Computed values

Task: estimate the ωB97M-V/SMD//B3LYP-D4 result for the second transition state in the aqueous cleavage of the Si-Sn bond of SiH2(OH)-SnH3 (a cluster model of SiGeSn) by HF2⁻ (3 further explicit waters, etchant at 1 mol/L, associative path; at this point: Si-Sn breaks).
Answer: Si-Sn Wiberg bond order (bond to the leaving group) 0.51, intrinsic atomic orbital charge on the central Si 1.22 e and intrinsic atomic orbital charge on the leaving Sn 0.04 e